Computed values

ωB97M-V/SMD//B3LYP-D4 gives the aqueous cleavage of the Ge-Ge bond of GeH3-GeH3 (a cluster model of germanium) by HF (3 more waters included explicitly, 1 mol dm⁻³ etchant, proceeds directly with no adduct) (remark: this method missed its lab check; a structure keeps a stray imaginary mode) an electronic energy of the product complex relative to the separated reactants of -10.0 kJ/mol.
ωB97M-V/SMD//B3LYP-D4 predicts that Hf–O bond cleavage in Hf(OH)3-OHf(OH)3 (a cluster model of HfO2) by F⁻ in aqueous solution (no further explicit waters, etchant at 1 mol/L, a path on which the metal first binds the new group) (remark: this method missed its lab check; includes the metal's uptake of water; the metal may hold too few waters; with so few waters the separated reactants lie too high, so the etchant seems too reactive; forms with a further bridge, which can be much lower, were left out) has an electronic energy of the product complex relative to the separated reactants of -44.1 kJ/mol.
ωB97M-V/SMD//B3LYP-D4 gives the wet-etch reaction in which aqueous OH⁻ breaks the Si-Si bond of silicon modeled as a Si(OH)2F-SiH3 cluster (with 3 extra explicit water molecules and 1 M etchant, via an associative route) (remark: this method missed its lab check) an electronic energy of the product complex relative to the separated reactants of -198.1 kJ/mol.
ωB97M-V/SMD//B3LYP-D4 predicts that the aqueous reaction Si(NHSiH3)3-NH2 + HF + HCl (Si–N cleavage, silicon nitride cluster model) (associative mechanism, 3 additional explicit waters, preformed etchant complex at 1 mol/L) (remark: this method missed its lab check) has an electronic energy of the product complex relative to the separated reactants of -183.9 kJ/mol.
ωB97M-V/SMD//B3LYP-D4 predicts that the aqueous reaction in which a water molecule, assisted by HF, cleaves the Si-Cl bond of SiCl2(OH)-Cl (with 3 extra explicit water molecules and 1 M etchant, via an associative route) (remark: this method missed its lab check) has an electronic energy of the product complex relative to the separated reactants of -76.0 kJ/mol.
ωB97M-V/SMD//B3LYP-D4 predicts that the aqueous cleavage of the Si-N bond of Si(NH2)2(OH)-NH2 (a cluster model of silicon nitride) by water (helped by H3PO4) (3 further explicit waters, etchant at 1 mol/L, associative path) (remark: this method missed its lab check) has an electronic energy of the product complex relative to the separated reactants of -207.2 kJ/mol.
ωB97M-V/SMD//B3LYP-D4 gives the Si-N cleavage reaction in silicon nitride wet etching by aqueous OH⁻ (model cluster Si(NH2)F2-NHSiH3) (with 3 extra explicit water molecules and 1 M etchant, via an associative route) (remark: this method missed its lab check) an electronic energy of the product complex relative to the separated reactants of -144.2 kJ/mol.
ωB97M-V/SMD//B3LYP-D4 predicts that the wet-etch step in which H3PO4 in water breaks the In-N bond of the InN cluster model In(OH)2(H2O)-NHIn(OH)2(H2O) (1 M etchant, 3 more waters treated explicitly, bond from the metal to the incoming group forms first) (remark: this method missed its lab check; includes the metal's uptake of water; the metal may hold too few waters; forms with a further bridge, which can be much lower, were left out) has an electronic energy of the product complex relative to the separated reactants of -167.9 kJ/mol.
ωB97M-V/SMD//B3LYP-D4 predicts that Ge–Si bond cleavage in Ge(SiH3)(OH)2-SiH3 (a cluster model of SiGe) by F⁻ in aqueous solution (with 4 extra explicit water molecules and 1 M etchant, via an associative route) (remark: this method missed its lab check) has an electronic energy of the product complex relative to the separated reactants of -62.8 kJ/mol.
ωB97M-V/SMD//B3LYP-D4 gives the reaction in which H2O2 oxidizes the Si-Si bond of the silicon model cluster SiH2(OH)-SiH2OH in water (stepwise oxidation mechanism, 3 additional explicit waters, etchant concentration 1 mol/L) (remark: this method missed its lab check) an electronic energy of the product complex relative to the separated reactants of -629.1 kJ/mol.
ωB97M-V/SMD//B3LYP-D4 predicts that the aqueous cleavage of the Si-O bond of SiH(OH)2-OSiH3 (a cluster model of hydrogen silsesquioxane) by HF (3 further explicit waters, etchant at 1 mol/L, associative path) (remark: this method missed its lab check) has an electronic energy of the product complex relative to the separated reactants of -48.9 kJ/mol.
ωB97M-V/SMD//B3LYP-D4 gives the aqueous cleavage of the Si-N bond of Si(NH2)2-NH in the ring Si(NH2)2NH(SiH2NH) (a cluster model of silicon nitride) by HF with H3O⁺ (associative mechanism, 3 additional explicit waters, preformed etchant complex at 1 mol/L) (remark: this method missed its lab check) an electronic energy of the product complex relative to the separated reactants of -323.8 kJ/mol.
ωB97M-V/SMD//B3LYP-D4 gives the hydrolysis of the Si–N linkage of the Si(OH)2-NH moiety in a ring-shaped silicon nitride model cluster, Si(OH)2NH(SiH2NH)2, in water with H3O⁺ acting as the acid (with 3 extra explicit water molecules and 1 M etchant, via an associative route) (remark: this method missed its lab check) an electronic energy of the product complex relative to the separated reactants of -124.8 kJ/mol.
ωB97M-V/SMD//B3LYP-D4 predicts that the aqueous cleavage of the Al-O bond of [Al(OH)3-OSi(OH)3]⁻ (a cluster model of a silicate of Al) by HF with H3O⁺ (pathway with the new ligand coordinating to the metal first, 3 additional explicit waters, preformed etchant complex at 1 mol/L) (remark: this method missed its lab check; includes the metal's uptake of water; the metal may hold too few waters; forms with a further bridge, which can be much lower, were left out) has an electronic energy of the product complex relative to the separated reactants of -139.5 kJ/mol.
ωB97M-V/SMD//B3LYP-D4 gives H3PO4-promoted Si–N hydrolysis of the silicon nitride model cluster Si(NHSiH3)2(NH2)-NH2 in water (with 3 extra explicit water molecules and 1 M etchant, via an associative route) (remark: this method missed its lab check) an electronic energy of the product complex relative to the separated reactants of -141.0 kJ/mol.
ωB97M-V/SMD//B3LYP-D4 predicts that the wet-etch step in which aqueous H2O2 breaks the Si-O bond of the SiO2 cluster model Si(OH)3-OSi(OH)3 while keeping its own O-O bond (with 3 extra explicit water molecules and 1 M etchant, via an associative route) (remark: this method missed its lab check) has an electronic energy of the product complex relative to the separated reactants of -26.7 kJ/mol.
ωB97M-V/SMD//B3LYP-D4 predicts that the wet-etch step in which H3PO4 in water breaks the Si-O bond of the SiO2 cluster model Si(OH)3-OSiH3 (with 3 extra explicit water molecules and 1 M etchant, via an associative route) (remark: this method missed its lab check) has an electronic energy of the product complex relative to the separated reactants of -39.1 kJ/mol.
ωB97M-V/SMD//B3LYP-D4 gives the aqueous cleavage of the Si-N bond of Si(CH3)2(NH2)-NHSiH3 (a cluster model of SiCN) by HF (3 further explicit waters, etchant at 1 mol/L, associative path) (remark: this method missed its lab check) an electronic energy of the product complex relative to the separated reactants of -121.3 kJ/mol.
ωB97M-V/SMD//B3LYP-D4 predicts that the aqueous cleavage of the Hf-O bond of Hf(OH)3-OZr(OH)3 (a cluster model of doped or mixed HfO2) by HF with H3O⁺ (pathway with the new ligand coordinating to the metal first, 3 additional explicit waters, preformed etchant complex at 1 mol/L) (remark: this method missed its lab check; includes the metal's uptake of water; the metal may hold too few waters; forms with a further bridge, which can be much lower, were left out) has an electronic energy of the product complex relative to the separated reactants of -247.4 kJ/mol.
ωB97M-V/SMD//B3LYP-D4 gives the F⁻-mediated aqueous-phase reaction of H2O with the silicon cluster model Si(OH)3-SiH3 that breaks the Si–Si bond (with 3 extra explicit water molecules and 1 M etchant, via an associative route) (remark: this method missed its lab check) an electronic energy of the product complex relative to the separated reactants of -165.2 kJ/mol.
ωB97M-V/SMD//B3LYP-D4 predicts that the Si-N cleavage reaction in silicon nitride wet etching by aqueous NH2O⁻ (model cluster Si(NH2)3-NH2) (with 3 extra explicit water molecules and 1 M etchant, via an associative route) (remark: this method missed its lab check) has an electronic energy of the product complex relative to the separated reactants of -84.4 kJ/mol.
ωB97M-V/SMD//B3LYP-D4 gives the aqueous cleavage of the Si-N bond of Si(NH2)3-NHBH2 (a cluster model of SiBN) by H3PO4 (3 further explicit waters, etchant at 1 mol/L, associative path) (remark: this method missed its lab check) an electronic energy of the product complex relative to the separated reactants of -117.0 kJ/mol.
ωB97M-V/SMD//B3LYP-D4 gives the aqueous cleavage of the Mo-O bond of MoO2(OH)-OMoO2OH (a cluster model of MoO3) by HCl (3 further explicit waters, etchant at 1 mol/L, its parts already together, a path on which the metal first binds the new group) (remark: this method missed its lab check; includes the metal's uptake of water; the metal may hold too few waters; forms with a further bridge, which can be much lower, were left out) an electronic energy of the product complex relative to the separated reactants of -49.3 kJ/mol.
ωB97M-V/SMD//B3LYP-D4 predicts that aqueous-phase silicon–nitrogen bond scission by OH⁻ in silicon oxynitride modeled as the Si(NHSiH3)(OSiH3)(OH)-NHSiH3 cluster (with 3 extra explicit water molecules and 1 M etchant, via an associative route) (remark: this method missed its lab check) has an electronic energy of the product complex relative to the separated reactants of -108.2 kJ/mol.
ωB97M-V/SMD//B3LYP-D4 predicts that the aqueous cleavage of the Si-N bond of Si(NHSiH3)2F-NHSiH3 (a cluster model of silicon nitride) by F⁻ with NH4⁺ (3 further explicit waters, etchant at 1 mol/L, its parts already together, associative path) (remark: this method missed its lab check) has an electronic energy of the product complex relative to the separated reactants of -99.4 kJ/mol.
ωB97M-V/SMD//B3LYP-D4 gives the aqueous cleavage of the Si-N bond of Si(NH2)3-NHSiH3 (a cluster model of silicon nitride) by HO2⁻ (keeping its O-O bond) (with 3 extra explicit water molecules and 1 M etchant, via an associative route) (remark: this method missed its lab check) an electronic energy of the product complex relative to the separated reactants of -59.4 kJ/mol.
ωB97M-V/SMD//B3LYP-D4 predicts that the aqueous cleavage of the Ge-Si bond of Ge(SiH3)(OH)2-SiH3 (a cluster model of SiGe) by F⁻ with NH4⁺ (3 further explicit waters, etchant at 1 mol/L, its parts already together, associative path) (remark: this method missed its lab check) has an electronic energy of the product complex relative to the separated reactants of -62.1 kJ/mol.
ωB97M-V/SMD//B3LYP-D4 predicts that the aqueous reaction of water with the SiGe model cluster SiH2(GeH3)-GeH3 that breaks the Si–Ge bond (pure water, 3 explicit water molecules added, via the associative pathway) (remark: this method missed its lab check) has an electronic energy of the product complex relative to the separated reactants of -69.8 kJ/mol.
ωB97M-V/SMD//B3LYP-D4 gives the aqueous reaction of water with the GeSn model cluster GeF3-SnH3 that breaks the Ge–Sn bond (pure water, 3 explicit water molecules added, via the associative pathway) (remark: this method missed its lab check) an electronic energy of the product complex relative to the separated reactants of -5.5 kJ/mol.
ωB97M-V/SMD//B3LYP-D4 gives acidic Si–C hydrolysis (cluster: SiF3-CH3, model for: low-k SiCOH, etchant: aq. H3O⁺) (1 further explicit water, etchant at 1 mol/L, associative path) (remark: this method missed its lab check; a structure keeps a stray imaginary mode; with so few waters the separated reactants lie too high, so the etchant seems too reactive) an electronic energy of the product complex relative to the separated reactants of -55.7 kJ/mol.
ωB97M-V/SMD//B3LYP-D4 gives the aqueous cleavage of the Si-Si bond of Si(OH)2F-SiH3 (a cluster model of silicon) by HF2⁻ (3 further explicit waters, etchant at 1 mol/L, associative path) (remark: this method missed its lab check) an electronic energy of the product complex relative to the separated reactants of -192.3 kJ/mol.
ωB97M-V/SMD//B3LYP-D4 predicts that the wet-etch step in which HF in water breaks the Ge-O bond of the GeO2 cluster model Ge(OH)3-OGe(OH)3 (with 3 extra explicit water molecules and 1 M etchant, via an associative route) (remark: this method missed its lab check) has an electronic energy of the product complex relative to the separated reactants of -71.9 kJ/mol.